## BaHgIn<sub>3</sub> [No. 119]
r2SCAN results
remark: without LO-TO splitting
highest zone-center phonon frequency: 154 cm⁻¹